Computed values

r2SCAN + SOC predicts that Co4MgSc5 in P4/mmm has a magnetocrystalline anisotropy K of -0.024 MJ/m³ and an E_MCA of -0.0064 meV per magnetic atom. r2SCAN + SOC gives Al2CrV6 in P-3m1 a magnetocrystalline anisotropy K of 0.037 MJ/m³ and an E_MCA of 0.0056 meV per magnetic atom. r2SCAN + SOC predicts that Cr5As4 in I4/m has a magnetocrystalline anisotropy K of 0.41 MJ/m³ and an E_MCA of 0.077 meV per magnetic atom. r2SCAN + SOC predicts that Ni3La in R-3m has a magnetocrystalline anisotropy K of -0.047 MJ/m³ and an E_MCA of -0.0066 meV per magnetic atom. r2SCAN + SOC gives Cr3Se2S2 in C2/m a magnetocrystalline anisotropy K of 0.065 MJ/m³, an E_MCA of 0.018 meV per magnetic atom, a μ₀H_K of 0.19 T, a magnetic hardness parameter √(K/(μ₀M_s²)) of 0.33 and an upper limit of the energy product of 103 kJ/m³. r2SCAN + SOC predicts that CsGd(SeO4)2 in P-3 has a magnetocrystalline anisotropy K of -0.054 MJ/m³ and an E_MCA of -0.080 meV per magnetic atom. r2SCAN + SOC gives V2BaF8 in C2/m a magnetocrystalline anisotropy K of 0.071 MJ/m³ and an E_MCA of 0.033 meV per magnetic atom. r2SCAN + SOC gives RhNiCo2 in Pmma a magnetocrystalline anisotropy K of 0.55 MJ/m³, an E_MCA of 0.053 meV per magnetic atom, a μ₀H_K of 0.98 T, a magnetic hardness parameter √(K/(μ₀M_s²)) of 0.59 and an upper limit of the energy product of 389 kJ/m³. r2SCAN + SOC predicts that Mn3CP in Cmcm has a magnetocrystalline anisotropy K of 0.0067 MJ/m³ and an E_MCA of 0.0008 meV per magnetic atom. r2SCAN + SOC gives Pt6Co5Fe in Immm a magnetocrystalline anisotropy K of 4.22 MJ/m³, an E_MCA of 0.71 meV per magnetic atom, a μ₀H_K of 9.3 T, a magnetic hardness parameter √(K/(μ₀M_s²)) of 2.01 and an upper limit of the energy product of 261 kJ/m³. r2SCAN + SOC predicts that PbFe2P4O14 in P-1 has a magnetocrystalline anisotropy K of 0.085 MJ/m³ and an E_MCA of 0.069 meV per magnetic atom. r2SCAN + SOC predicts that AlMn4Ti3 in P4/mmm has a magnetocrystalline anisotropy K of -0.31 MJ/m³ and an E_MCA of -0.055 meV per magnetic atom. r2SCAN + SOC predicts that TaCr2BiO8 in Cmmm has a magnetocrystalline anisotropy K of 0.067 MJ/m³ and an E_MCA of 0.029 meV per magnetic atom. r2SCAN + SOC predicts that AlMnMgS4 in Imma has a magnetocrystalline anisotropy K of 0.066 MJ/m³, an E_MCA of 0.055 meV per magnetic atom, a μ₀H_K of 0.48 T, a magnetic hardness parameter √(K/(μ₀M_s²)) of 0.83 and an upper limit of the energy product of 24 kJ/m³. r2SCAN + SOC gives Al8Co2Fe in Immm a magnetocrystalline anisotropy K of 0.021 MJ/m³ and an E_MCA of 0.020 meV per magnetic atom. r2SCAN + SOC predicts that RhNi3Co2 in C2/m has a magnetocrystalline anisotropy K of 0.59 MJ/m³, an E_MCA of 0.050 meV per magnetic atom, a μ₀H_K of 1.2 T, a magnetic hardness parameter √(K/(μ₀M_s²)) of 0.70 and an upper limit of the energy product of 299 kJ/m³. r2SCAN + SOC gives FeY6Ge2 in P-62m a magnetocrystalline anisotropy K of -0.099 MJ/m³ and an E_MCA of -0.14 meV per magnetic atom. r2SCAN + SOC predicts that Ga2FeY in Cmmm has a magnetocrystalline anisotropy K of 0.068 MJ/m³ and an E_MCA of 0.032 meV per magnetic atom. r2SCAN + SOC predicts that Pd12FeMn3 in P4/mmm has a magnetocrystalline anisotropy K of -0.018 MJ/m³ and an E_MCA of -0.0067 meV per magnetic atom. r2SCAN + SOC predicts that Ca2LaNi6Pt3 in R-3m has a magnetocrystalline anisotropy K of 1.47 MJ/m³ and an E_MCA of 0.30 meV per magnetic atom. r2SCAN + SOC predicts that Pt3Rh2V in Fddd has a magnetocrystalline anisotropy K of 0.49 MJ/m³. r2SCAN + SOC gives In2MnTi6 in P-62m a magnetocrystalline anisotropy K of 0.085 MJ/m³ and an E_MCA of 0.086 meV per magnetic atom. r2SCAN + SOC predicts that Ga4Co4Y3 in I-43m has a magnetocrystalline anisotropy K of 0.039 MJ/m³ and an E_MCA of 0.012 meV per magnetic atom. r2SCAN + SOC predicts that FeNb3N in Cmcm has a magnetocrystalline anisotropy K of 0.15 MJ/m³ and an E_MCA of 0.067 meV per magnetic atom. r2SCAN + SOC predicts that CuNi4Co2 in R-3m has a magnetocrystalline anisotropy K of 0.73 MJ/m³, an E_MCA of 0.057 meV per magnetic atom, a μ₀H_K of 1.8 T, a magnetic hardness parameter √(K/(μ₀M_s²)) of 0.94 and an upper limit of the energy product of 207 kJ/m³. r2SCAN + SOC predicts that CrHfGe in Pnma has a magnetocrystalline anisotropy K of 0.15 MJ/m³ and an E_MCA of 0.046 meV per magnetic atom. r2SCAN + SOC predicts that Zr2Fe3Ni4 in C2/m has a magnetocrystalline anisotropy K of 0.23 MJ/m³, an E_MCA of 0.057 meV per magnetic atom, a μ₀H_K of 0.76 T, a magnetic hardness parameter √(K/(μ₀M_s²)) of 0.71 and an upper limit of the energy product of 114 kJ/m³. r2SCAN + SOC predicts that Rh2CoMgN in P4/mmm has a magnetocrystalline anisotropy K of 0.96 MJ/m³ and an E_MCA of 0.37 meV per magnetic atom. r2SCAN + SOC predicts that CrMn3Se8 in R-3m has a magnetocrystalline anisotropy K of 0.49 MJ/m³, an E_MCA of 0.20 meV per magnetic atom and a μ₀H_K of 2.4 T. r2SCAN + SOC predicts that PtRh6Co in P4/mmm has a magnetocrystalline anisotropy K of -0.18 MJ/m³ and an E_MCA of -0.12 meV per magnetic atom. r2SCAN + SOC gives Fe3Mn in I4/mmm a magnetocrystalline anisotropy K of -0.20 MJ/m³ and an E_MCA of -0.016 meV per magnetic atom. r2SCAN + SOC gives ZnCo2Y2 in C2/c a magnetocrystalline anisotropy K of 0.19 MJ/m³ and an E_MCA of 0.055 meV per magnetic atom.